Relaxed structures from a DFT study of these cases:
- the reaction Al* + F* + CH3SH(g) → Al(SCH3)* + HF(g) at a top Al atom (originally bonded to 6 F) on α-AlF3(01-12) at its sixfold site
- the reaction Al(SCH3)* + 2 F* → Al vacancy + AlF2(SCH3)(g) at a top Al atom (originally bonded to 6 F) on α-AlF3(01-12) at its sixfold site
- the reaction Al* + 3 F* → Al vacancy + AlF3(g) at a top Al atom (originally bonded to 6 F) on α-AlF3(01-12) at its sixfold site
- the reaction Al* + 3 F* + CH3SH(g) → Al vacancy + AlF2(SCH3)(g) + HF(g) at a top Al atom (originally bonded to 6 F) on α-AlF3(01-12) at its sixfold site
- the vacancy left by removing a top Al atom (originally bonded to 6 F) and 3 F on α-AlF3(01-12) at its sixfold site
- the etch reaction AlF3(s) + CH3SH(g) → AlF2(SCH3)(g) + HF(g) of bulk AlF3 (R-3c)
- a top Al atom (originally bonded to 6 F) carrying 1 SCH3 (the surface has 1 F fewer) on α-AlF3(01-12) at its sixfold site

They can include metastable forms and reference structures, such as a clean host or a free molecule. Learned potentials proposed many of the starting structures, and made any amorphous part.

A slab (Al48CF143H3S), relaxed in r2SCAN+rVV10 with the first 56 atoms held:
196
Lattice="13.872 0 0 0.5614 13.8607 0 0 0 30" pbc="T T F"
F 6.68 0.451 6
F 13.616 0.451 6.001
F 3.353 3.916 6
F 10.285 3.914 6.001
F 6.958 7.379 6.001
F 13.898 7.383 6
F 3.633 10.847 6
F 10.57 10.849 6
F 1.965 0.369 7.363
F 8.901 0.369 7.363
F 3.991 1.794 7.396
F 10.927 1.794 7.397
F 5.574 3.834 7.363
F 12.509 3.834 7.362
F 0.663 5.26 7.395
F 7.6 5.259 7.396
F 2.246 7.3 7.363
F 9.181 7.299 7.362
F 4.272 8.725 7.396
F 11.207 8.725 7.395
F 5.854 10.765 7.363
F 12.791 10.765 7.363
F 0.944 12.19 7.396
F 7.88 12.19 7.396
Al 0.153 0.141 7.579
Al 7.089 0.141 7.579
Al 3.762 3.606 7.579
Al 10.697 3.606 7.58
Al 0.434 7.072 7.579
Al 7.37 7.071 7.579
Al 4.042 10.536 7.579
Al 10.978 10.537 7.579
Al 3.605 0.18 7.966
Al 10.541 0.18 7.967
Al 0.277 3.646 7.966
Al 7.214 3.645 7.967
Al 3.886 7.111 7.966
Al 10.822 7.111 7.965
Al 0.559 10.576 7.966
Al 7.494 10.576 7.966
F 6.93 1.913 8.076
F 13.866 1.913 8.076
F 2.002 3.298 8.083
F 8.938 3.297 8.086
F 3.603 5.378 8.076
F 10.539 5.378 8.075
F 5.611 6.763 8.085
F 12.546 6.763 8.082
F 7.211 8.843 8.075
F 14.147 8.843 8.077
F 2.283 10.227 8.084
F 9.219 10.228 8.083
F 3.883 12.308 8.076
F 10.819 12.308 8.077
F 5.891 13.693 8.084
F 12.827 13.693 8.084
F 4.138 3.339 9.424
F 11.075 3.34 9.425
F 0.812 6.805 9.424
F 7.747 6.806 9.423
F 4.421 10.27 9.424
F 11.357 10.267 9.422
F 1.094 13.735 9.425
F 8.028 13.736 9.425
F 3.296 0.602 9.617
F 10.235 0.6 9.618
F 6.901 4.07 9.614
F 13.84 4.067 9.616
F 3.574 7.534 9.616
F 10.51 7.532 9.615
F 7.181 10.996 9.615
F 14.121 10.998 9.617
F 5.46 0.597 10.883
F 12.397 0.596 10.885
F 0.672 2.015 10.884
F 7.603 2.015 10.887
F 2.13 4.062 10.882
F 9.067 4.063 10.88
F 4.275 5.481 10.882
F 11.213 5.479 10.881
F 5.737 7.529 10.881
F 12.674 7.526 10.878
F 0.95 8.945 10.885
F 7.885 8.945 10.883
F 2.412 10.992 10.882
F 9.346 10.989 10.878
F 4.56 12.41 10.885
F 11.495 12.407 10.882
Al 0.276 0.276 11.143
Al 7.212 0.274 11.145
Al 3.881 3.741 11.141
Al 10.819 3.739 11.145
Al 0.553 7.206 11.141
Al 7.489 7.207 11.141
Al 4.164 10.671 11.142
Al 11.099 10.669 11.138
Al 7.352 3.746 11.347
Al 3.748 0.279 11.354
Al 10.684 0.276 11.36
Al 0.416 3.743 11.354
Al 4.024 7.209 11.352
Al 10.961 7.206 11.351
Al 0.698 10.675 11.353
Al 7.634 10.673 11.351
F 3.496 2.042 11.616
F 10.43 2.04 11.614
F 5.598 3.421 11.609
F 12.537 3.418 11.611
F 7.099 5.51 11.611
F 14.039 5.507 11.615
F 2.27 6.886 11.612
F 9.206 6.884 11.611
F 3.775 8.973 11.616
F 10.712 8.969 11.612
F 5.88 10.348 11.613
F 12.817 10.349 11.611
F 7.384 12.434 11.612
F 14.323 12.437 11.616
F 2.556 13.814 11.613
F 9.49 13.811 11.61
F 6.908 0.724 12.883
F 13.852 0.741 12.881
F 3.574 4.204 12.878
F 10.524 4.208 12.882
F 7.181 7.672 12.879
F 14.117 7.669 12.879
F 3.861 11.137 12.88
F 10.79 11.125 12.873
F 4.139 0.01 13.075
F 0.801 3.473 13.075
F 7.742 3.489 13.061
F 4.412 6.934 13.071
F 11.351 6.934 13.069
F 1.088 10.404 13.073
F 8.019 10.395 13.072
F 11.634 13.855 13.073
F 2.13 0.632 14.433
F 9.062 0.639 14.402
F 4.278 2.144 14.422
F 11.217 2.133 14.357
F 5.726 4.117 14.408
F 12.665 4.091 14.449
F 0.936 5.606 14.412
F 7.871 5.615 14.429
F 2.396 7.56 14.42
F 9.334 7.565 14.407
F 4.543 9.07 14.405
F 11.488 9.065 14.409
F 6.01 11.019 14.44
F 12.944 11.027 14.422
F 1.224 12.538 14.417
F 8.167 12.53 14.395
Al 0.386 0.415 14.53
Al 7.323 0.406 14.539
Al 3.987 3.881 14.526
Al 10.921 3.864 14.538
Al 0.653 7.342 14.529
Al 7.592 7.352 14.529
Al 4.265 10.807 14.53
Al 11.203 10.8 14.52
Al 3.896 0.395 14.919
Al 10.818 0.405 14.94
Al 0.559 3.861 14.924
Al 7.488 3.867 14.898
Al 4.16 7.326 14.914
Al 11.096 7.319 14.911
Al 0.837 10.791 14.916
Al 7.78 10.792 14.914
F 5.695 0.076 15.106
F 12.627 0.095 15.094
F 0.259 2.059 15.141
F 7.161 2.072 15.078
F 2.361 3.552 15.095
F 9.282 3.55 15.072
F 3.856 5.526 15.135
F 10.787 5.52 15.128
F 5.962 7.029 15.098
F 12.897 7.017 15.1
F 0.528 8.99 15.13
F 7.471 8.994 15.145
F 2.638 10.485 15.101
F 9.577 10.473 15.097
F 11.059 12.448 15.112
F 4.141 12.455 15.13
F 3.624 0.806 16.505
F 7.202 4.241 16.492
F 0.293 4.286 16.507
F 10.79 7.745 16.487
F 3.871 7.751 16.493
F 0.547 11.208 16.497
F 7.516 11.241 16.495
H 9.123 13.331 16.844
S 10.507 0.964 17.07
H 8.073 1.203 17.081
C 8.783 0.418 17.347
H 8.66 0.227 18.411

A slab (Al48CF143H3S), relaxed in r2SCAN+rVV10 with the first 56 atoms held:
196
Lattice="13.872 0 0 0.5614 13.8607 0 0 0 30" pbc="T T F"
F 6.68 0.451 6
F 13.616 0.451 6.001
F 3.353 3.916 6
F 10.285 3.914 6.001
F 6.958 7.379 6.001
F 13.898 7.383 6
F 3.633 10.847 6
F 10.57 10.849 6
F 1.965 0.369 7.363
F 8.901 0.369 7.363
F 3.991 1.794 7.396
F 10.927 1.794 7.397
F 5.574 3.834 7.363
F 12.509 3.834 7.362
F 0.663 5.26 7.395
F 7.6 5.259 7.396
F 2.246 7.3 7.363
F 9.181 7.299 7.362
F 4.272 8.725 7.396
F 11.207 8.725 7.395
F 5.854 10.765 7.363
F 12.791 10.765 7.363
F 0.944 12.19 7.396
F 7.88 12.19 7.396
Al 0.153 0.141 7.579
Al 7.089 0.141 7.579
Al 3.762 3.606 7.579
Al 10.697 3.606 7.58
Al 0.434 7.072 7.579
Al 7.37 7.071 7.579
Al 4.042 10.536 7.579
Al 10.978 10.537 7.579
Al 3.605 0.18 7.966
Al 10.541 0.18 7.967
Al 0.277 3.646 7.966
Al 7.214 3.645 7.967
Al 3.886 7.111 7.966
Al 10.822 7.111 7.965
Al 0.559 10.576 7.966
Al 7.494 10.576 7.966
F 6.93 1.913 8.076
F 13.866 1.913 8.076
F 2.002 3.298 8.083
F 8.938 3.297 8.086
F 3.603 5.378 8.076
F 10.539 5.378 8.075
F 5.611 6.763 8.085
F 12.546 6.763 8.082
F 7.211 8.843 8.075
F 14.147 8.843 8.077
F 2.283 10.227 8.084
F 9.219 10.228 8.083
F 3.883 12.308 8.076
F 10.819 12.308 8.077
F 5.891 13.693 8.084
F 12.827 13.693 8.084
F 4.137 3.338 9.419
F 0.81 6.806 9.427
F 7.748 6.812 9.426
F 4.424 10.269 9.424
F 11.351 10.262 9.429
F 1.095 13.727 9.42
F 8.025 13.731 9.418
F 11.058 3.365 9.45
F 3.298 0.606 9.616
F 10.221 0.59 9.606
F 6.908 4.085 9.61
F 13.849 4.068 9.616
F 3.574 7.538 9.616
F 10.517 7.521 9.624
F 7.187 11.001 9.617
F 14.119 10.996 9.618
F 5.464 0.607 10.886
F 12.394 0.582 10.891
F 0.684 2.005 10.87
F 7.601 2.021 10.863
F 2.132 4.063 10.878
F 9.065 4.078 10.938
F 4.274 5.485 10.879
F 11.217 5.481 10.927
F 5.738 7.539 10.883
F 12.674 7.526 10.893
F 0.949 8.942 10.891
F 7.885 8.953 10.886
F 2.413 10.991 10.877
F 9.35 10.997 10.899
F 4.565 12.411 10.877
F 11.491 12.394 10.857
Al 0.281 0.273 11.132
Al 7.213 0.282 11.13
Al 3.877 3.743 11.134
Al 0.552 7.199 11.146
Al 7.49 7.213 11.145
Al 4.165 10.673 11.139
Al 10.822 3.739 11.212
Al 11.101 10.665 11.152
Al 3.751 0.28 11.348
Al 10.674 0.263 11.326
Al 7.345 3.755 11.336
Al 0.42 3.734 11.357
Al 4.025 7.212 11.351
Al 10.961 7.204 11.374
Al 0.7 10.671 11.352
Al 7.634 10.681 11.353
F 3.492 2.041 11.617
F 10.399 2.017 11.564
F 5.588 3.421 11.585
F 12.554 3.388 11.602
F 7.086 5.521 11.611
F 14.044 5.5 11.621
F 2.273 6.887 11.614
F 9.203 6.895 11.624
F 3.776 8.976 11.618
F 10.712 8.973 11.625
F 5.881 10.355 11.617
F 12.82 10.351 11.62
F 7.376 12.445 11.615
F 14.328 12.435 11.617
F 2.562 13.805 11.609
F 9.481 13.801 11.595
F 13.862 0.74 12.866
F 6.959 0.757 12.88
F 3.586 4.21 12.875
F 10.596 4.178 12.948
F 7.185 7.69 12.886
F 14.118 7.663 12.884
F 3.854 11.144 12.876
F 10.808 11.132 12.908
F 11.56 13.725 13.037
F 4.171 0 13.061
F 0.838 3.455 13.071
F 7.65 3.468 13.051
F 4.421 6.941 13.072
F 11.347 6.972 13.105
F 1.096 10.405 13.075
F 8.032 10.409 13.075
F 11.272 2.037 13.904
F 2.165 0.638 14.366
F 4.295 2.145 14.394
F 12.715 4.014 14.444
F 0.947 5.599 14.42
F 7.832 5.619 14.401
F 2.397 7.568 14.407
F 4.55 9.079 14.403
F 6.013 11.033 14.413
F 12.958 11.059 14.414
F 1.273 12.534 14.424
F 8.174 12.558 14.365
Al 0.434 0.409 14.5
Al 7.316 0.42 14.532
Al 3.978 3.883 14.525
F 5.712 4.125 14.48
Al 0.655 7.334 14.531
Al 7.592 7.359 14.534
F 9.336 7.535 14.466
F 11.462 9.099 14.543
Al 4.268 10.814 14.522
Al 11.221 10.853 14.568
F 9.083 0.637 14.654
Al 10.976 3.687 14.681
Al 10.91 0.496 14.795
Al 3.908 0.4 14.895
F 9.225 3.494 14.916
Al 0.569 3.847 14.93
Al 7.481 3.873 14.875
Al 4.156 7.335 14.908
Al 0.848 10.786 14.913
Al 7.779 10.817 14.901
F 12.658 0.061 15.022
Al 11.097 7.249 14.957
F 5.697 0.069 15.101
F 7.14 2.059 15.121
F 2.372 3.534 15.102
F 10.824 5.437 15.148
F 3.839 5.537 15.126
F 12.91 7.012 15.122
F 5.962 7.055 15.119
F 0.533 8.99 15.128
F 7.494 9.017 15.14
F 2.647 10.483 15.111
F 9.583 10.581 15.131
F 4.146 12.46 15.127
F 0.302 2.023 15.158
F 11.141 12.547 15.225
F 3.602 0.823 16.473
F 7.291 4.236 16.493
F 0.337 4.271 16.52
F 10.805 7.639 16.547
F 3.863 7.759 16.489
F 0.543 11.216 16.491
F 7.482 11.282 16.473
S 11.177 2.068 16.57
H 8.809 2.364 17.121
C 9.731 2.191 17.667
H 9.672 1.273 18.249
H 9.903 3.028 18.339

A slab (Al48CF143H3S), relaxed in r2SCAN+rVV10 with the first 56 atoms held:
196
Lattice="13.872 0 0 0.5614 13.8607 0 0 0 30" pbc="T T F"
F 6.68 0.451 6
F 13.616 0.451 6.001
F 3.353 3.916 6
F 10.285 3.914 6.001
F 6.958 7.379 6.001
F 13.898 7.383 6
F 3.633 10.847 6
F 10.57 10.849 6
F 1.965 0.369 7.363
F 8.901 0.369 7.363
F 3.991 1.794 7.396
F 10.927 1.794 7.397
F 5.574 3.834 7.363
F 12.509 3.834 7.362
F 0.663 5.26 7.395
F 7.6 5.259 7.396
F 2.246 7.3 7.363
F 9.181 7.299 7.362
F 4.272 8.725 7.396
F 11.207 8.725 7.395
F 5.854 10.765 7.363
F 12.791 10.765 7.363
F 0.944 12.19 7.396
F 7.88 12.19 7.396
Al 0.153 0.141 7.579
Al 7.089 0.141 7.579
Al 3.762 3.606 7.579
Al 10.697 3.606 7.58
Al 0.434 7.072 7.579
Al 7.37 7.071 7.579
Al 4.042 10.536 7.579
Al 10.978 10.537 7.579
Al 3.605 0.18 7.966
Al 10.541 0.18 7.967
Al 0.277 3.646 7.966
Al 7.214 3.645 7.967
Al 3.886 7.111 7.966
Al 10.822 7.111 7.965
Al 0.559 10.576 7.966
Al 7.494 10.576 7.966
F 6.93 1.913 8.076
F 13.866 1.913 8.076
F 2.002 3.298 8.083
F 8.938 3.297 8.086
F 3.603 5.378 8.076
F 10.539 5.378 8.075
F 5.611 6.763 8.085
F 12.546 6.763 8.082
F 7.211 8.843 8.075
F 14.147 8.843 8.077
F 2.283 10.227 8.084
F 9.219 10.228 8.083
F 3.883 12.308 8.076
F 10.819 12.308 8.077
F 5.891 13.693 8.084
F 12.827 13.693 8.084
F 4.139 3.339 9.423
F 11.075 3.341 9.425
F 0.812 6.805 9.424
F 7.748 6.805 9.423
F 4.42 10.271 9.425
F 11.358 10.267 9.421
F 1.094 13.735 9.425
F 8.027 13.736 9.426
F 3.297 0.602 9.617
F 10.234 0.6 9.618
F 6.901 4.069 9.614
F 13.84 4.068 9.616
F 3.574 7.534 9.616
F 10.51 7.532 9.615
F 7.181 10.997 9.615
F 14.121 10.999 9.617
F 5.46 0.597 10.884
F 12.397 0.596 10.884
F 0.672 2.015 10.884
F 7.603 2.015 10.888
F 2.13 4.062 10.881
F 9.067 4.064 10.88
F 4.275 5.481 10.883
F 11.213 5.479 10.883
F 5.737 7.529 10.88
F 12.674 7.526 10.879
F 0.949 8.945 10.885
F 7.885 8.944 10.881
F 2.412 10.993 10.884
F 9.347 10.989 10.876
F 4.56 12.411 10.887
F 11.495 12.407 10.881
Al 0.276 0.275 11.143
Al 7.212 0.274 11.147
Al 3.881 3.741 11.141
Al 10.818 3.739 11.146
Al 0.553 7.206 11.142
Al 7.489 7.207 11.14
Al 4.164 10.671 11.143
Al 11.1 10.669 11.137
Al 7.352 3.746 11.347
Al 3.747 0.279 11.355
Al 10.683 0.276 11.359
Al 0.416 3.743 11.354
Al 4.024 7.21 11.352
Al 10.961 7.206 11.352
Al 0.698 10.674 11.353
Al 7.634 10.673 11.35
F 3.495 2.042 11.616
F 10.429 2.04 11.614
F 5.598 3.422 11.609
F 12.537 3.417 11.611
F 7.1 5.51 11.611
F 14.039 5.507 11.615
F 2.271 6.885 11.612
F 9.206 6.885 11.611
F 3.774 8.973 11.617
F 10.712 8.97 11.611
F 5.881 10.348 11.613
F 12.817 10.349 11.611
F 7.384 12.433 11.613
F 14.322 12.437 11.617
F 2.556 13.814 11.613
F 9.49 13.811 11.61
F 6.906 0.723 12.885
F 13.851 0.741 12.88
F 3.574 4.205 12.877
F 10.524 4.207 12.883
F 7.182 7.673 12.878
F 14.118 7.669 12.879
F 3.863 11.136 12.882
F 10.79 11.127 12.871
F 4.138 0.01 13.076
F 0.801 3.473 13.075
F 7.742 3.487 13.06
F 4.413 6.937 13.072
F 11.35 6.933 13.07
F 1.088 10.401 13.072
F 8.019 10.396 13.071
F 11.632 13.857 13.073
F 2.128 0.629 14.433
F 9.059 0.638 14.405
F 4.278 2.145 14.419
F 11.216 2.133 14.36
F 5.726 4.117 14.406
F 12.665 4.092 14.448
F 0.936 5.605 14.415
F 7.872 5.613 14.423
F 2.397 7.559 14.42
F 9.333 7.563 14.412
F 4.545 9.073 14.412
F 11.489 9.065 14.405
F 6.012 11.023 14.442
F 12.945 11.026 14.417
F 1.223 12.536 14.415
F 8.165 12.529 14.398
Al 0.385 0.413 14.529
Al 7.32 0.406 14.542
Al 3.987 3.882 14.526
Al 10.921 3.865 14.539
Al 0.654 7.342 14.529
Al 7.591 7.349 14.528
Al 4.266 10.81 14.532
Al 11.205 10.8 14.518
Al 3.894 0.397 14.921
Al 10.816 0.405 14.94
Al 0.559 3.86 14.923
Al 7.488 3.867 14.897
Al 4.161 7.327 14.914
Al 11.097 7.319 14.913
Al 0.836 10.79 14.915
Al 7.781 10.79 14.911
F 5.693 0.078 15.112
F 12.626 0.094 15.094
F 0.257 2.058 15.138
F 7.159 2.073 15.079
F 2.361 3.552 15.092
F 9.281 3.55 15.072
F 3.855 5.527 15.134
F 10.789 5.52 15.132
F 5.963 7.026 15.098
F 12.898 7.019 15.102
F 0.531 8.988 15.132
F 7.467 8.993 15.14
F 2.638 10.487 15.1
F 9.578 10.471 15.09
F 11.059 12.448 15.11
F 4.143 12.456 15.136
F 3.615 0.819 16.503
F 7.201 4.245 16.49
F 0.293 4.28 16.507
F 3.872 7.75 16.495
F 10.796 7.75 16.489
F 0.541 11.206 16.495
F 7.523 11.23 16.496
H 9.121 13.333 16.847
S 10.508 0.961 17.071
H 8.074 1.205 17.087
C 8.784 0.418 17.351
H 8.662 0.225 18.414

A slab (Al48CF143H3S), relaxed in r2SCAN+rVV10 with the first 56 atoms held:
196
Lattice="13.872 0 0 0.5614 13.8607 0 0 0 30" pbc="T T F"
F 6.68 0.451 6
F 13.616 0.451 6.001
F 3.353 3.916 6
F 10.285 3.914 6.001
F 6.958 7.379 6.001
F 13.898 7.383 6
F 3.633 10.847 6
F 10.57 10.849 6
F 1.965 0.369 7.363
F 8.901 0.369 7.363
F 3.991 1.794 7.396
F 10.927 1.794 7.397
F 5.574 3.834 7.363
F 12.509 3.834 7.362
F 0.663 5.26 7.395
F 7.6 5.259 7.396
F 2.246 7.3 7.363
F 9.181 7.299 7.362
F 4.272 8.725 7.396
F 11.207 8.725 7.395
F 5.854 10.765 7.363
F 12.791 10.765 7.363
F 0.944 12.19 7.396
F 7.88 12.19 7.396
Al 0.153 0.141 7.579
Al 7.089 0.141 7.579
Al 3.762 3.606 7.579
Al 10.697 3.606 7.58
Al 0.434 7.072 7.579
Al 7.37 7.071 7.579
Al 4.042 10.536 7.579
Al 10.978 10.537 7.579
Al 3.605 0.18 7.966
Al 10.541 0.18 7.967
Al 0.277 3.646 7.966
Al 7.214 3.645 7.967
Al 3.886 7.111 7.966
Al 10.822 7.111 7.965
Al 0.559 10.576 7.966
Al 7.494 10.576 7.966
F 6.93 1.913 8.076
F 13.866 1.913 8.076
F 2.002 3.298 8.083
F 8.938 3.297 8.086
F 3.603 5.378 8.076
F 10.539 5.378 8.075
F 5.611 6.763 8.085
F 12.546 6.763 8.082
F 7.211 8.843 8.075
F 14.147 8.843 8.077
F 2.283 10.227 8.084
F 9.219 10.228 8.083
F 3.883 12.308 8.076
F 10.819 12.308 8.077
F 5.891 13.693 8.084
F 12.827 13.693 8.084
F 4.137 3.338 9.418
F 0.81 6.806 9.427
F 7.748 6.812 9.426
F 4.423 10.269 9.424
F 11.351 10.262 9.429
F 1.094 13.727 9.42
F 8.025 13.73 9.418
F 11.06 3.366 9.451
F 3.298 0.604 9.616
F 10.22 0.59 9.606
F 6.905 4.087 9.609
F 13.845 4.068 9.616
F 3.575 7.537 9.616
F 10.52 7.521 9.625
F 7.186 11.003 9.616
F 14.12 10.995 9.618
F 5.463 0.605 10.886
F 12.393 0.583 10.891
F 0.682 2.006 10.87
F 7.6 2.02 10.857
F 2.131 4.061 10.872
F 9.066 4.079 10.929
F 4.275 5.485 10.881
F 11.218 5.482 10.931
F 5.738 7.538 10.885
F 12.675 7.527 10.898
F 0.95 8.943 10.892
F 7.886 8.954 10.881
F 2.413 10.991 10.879
F 9.35 10.998 10.898
F 4.564 12.411 10.88
F 11.491 12.395 10.857
Al 0.28 0.273 11.132
Al 7.213 0.282 11.129
Al 3.876 3.743 11.133
Al 0.553 7.199 11.147
Al 7.491 7.214 11.143
Al 4.165 10.672 11.139
Al 10.82 3.74 11.214
Al 11.101 10.666 11.152
Al 3.75 0.28 11.349
Al 10.673 0.264 11.326
Al 7.346 3.754 11.332
Al 0.418 3.735 11.356
Al 4.026 7.212 11.353
Al 10.962 7.205 11.375
Al 0.7 10.671 11.353
Al 7.635 10.681 11.352
F 3.493 2.041 11.617
F 10.398 2.017 11.563
F 5.589 3.422 11.586
F 12.552 3.391 11.605
F 7.088 5.52 11.611
F 14.045 5.5 11.621
F 2.274 6.886 11.616
F 9.203 6.896 11.625
F 3.776 8.976 11.619
F 10.711 8.974 11.626
F 5.882 10.354 11.616
F 12.82 10.351 11.62
F 7.375 12.445 11.615
F 14.328 12.435 11.617
F 2.562 13.806 11.609
F 9.48 13.801 11.595
F 13.862 0.74 12.867
F 6.958 0.758 12.878
F 3.573 4.209 12.871
F 7.188 7.698 12.882
F 14.127 7.664 12.887
F 3.855 11.141 12.878
F 10.808 11.135 12.906
F 7.674 3.458 13.04
F 10.586 4.177 12.952
F 11.56 13.727 13.037
F 4.169 0.002 13.063
F 0.835 3.455 13.069
F 4.413 6.942 13.077
F 11.347 6.971 13.106
F 1.094 10.407 13.076
F 8.032 10.409 13.074
F 11.259 2.04 13.907
F 2.164 0.637 14.371
F 4.296 2.145 14.403
F 12.712 4.012 14.442
F 5.713 4.125 14.414
F 0.945 5.598 14.418
F 7.841 5.621 14.376
F 2.401 7.563 14.443
F 4.548 9.077 14.415
F 6.013 11.032 14.414
F 12.957 11.062 14.421
F 1.271 12.535 14.427
F 8.173 12.559 14.361
Al 0.433 0.409 14.501
Al 7.314 0.423 14.531
Al 3.981 3.882 14.518
Al 0.657 7.334 14.535
Al 7.596 7.359 14.528
F 9.338 7.538 14.473
F 11.464 9.1 14.532
Al 4.268 10.812 14.524
Al 11.22 10.853 14.566
F 9.08 0.638 14.656
Al 10.971 3.691 14.686
Al 10.906 0.496 14.795
Al 3.907 0.399 14.898
F 9.218 3.511 14.942
Al 0.568 3.846 14.928
Al 7.473 3.881 14.856
Al 4.166 7.328 14.92
Al 0.847 10.787 14.915
Al 7.779 10.817 14.9
F 12.656 0.065 15.022
Al 11.1 7.253 14.957
F 5.698 0.07 15.102
F 7.139 2.065 15.117
F 2.373 3.537 15.099
F 3.854 5.528 15.133
F 5.97 7.045 15.106
F 12.911 7.012 15.121
F 0.529 8.992 15.127
F 7.492 9.016 15.138
F 2.646 10.483 15.11
F 9.582 10.579 15.128
F 4.146 12.459 15.127
F 0.301 2.024 15.156
F 10.827 5.442 15.153
F 11.136 12.548 15.224
F 3.602 0.818 16.478
F 0.337 4.271 16.517
F 7.244 4.257 16.466
F 10.811 7.648 16.547
F 3.888 7.75 16.504
F 0.544 11.214 16.495
F 7.485 11.284 16.472
S 11.175 2.064 16.574
H 8.813 2.402 17.12
C 9.723 2.17 17.665
H 9.627 1.224 18.194
H 9.915 2.96 18.386
